Within DFT (PBE), 2H-silicon carbide (started as wurtzite) is found to have a relative energy E$_{rel}$ (reference: P3m1 structure) of 3.67 meV per atom.
ordered ZnS$_{0.5}$Se$_{0.5}$ [R3m, No. 160] was studied in PBE+D3, where its relative energy E$_{rel}$ (reference: P3m1 structure) equals -4.29 meV per atom.
rock-salt zinc sulfide [Fm-3m, No. 225] was studied in vdW-DF-cx (remark: doubtful: it includes the strain energy of another functional's geometry), where its relative energy E$_{rel}$ (reference: P3m1 structure) equals 164.6 meV per atom.
Cd2SeTe [R3m] was studied in DFT-LDA (remark: doubtful: it includes the strain energy of another functional's geometry), where its relative energy E$_{rel}$ (reference: P3m1 structure) equals -3.03 meV per atom.
Within PET-MAD-S 1.6 (machine-learned potential), ordered Mg$_{0.75}$Zn$_{0.25}$O [Pm-3m, No. 221] is found to have a relative energy E$_{rel}$ (reference: P3m1 structure) of -77.41 meV per atom.